First-principles data

Crystal; Space group; Theory; Remark; Magnetization M [μB per atom]
MnCo₃Ni; #8; PBEsol; doubtful; 0.44
SmRh3B; Pm-3m; HSE06; -; 0.85
LaFe2Si; C2/m; PBEsol; doubtful: it relaxed to a cell whose proportions differ from the given one's by over 8%; 0.60
FeCo₂Pt; #123; r2SCAN; -; 1.80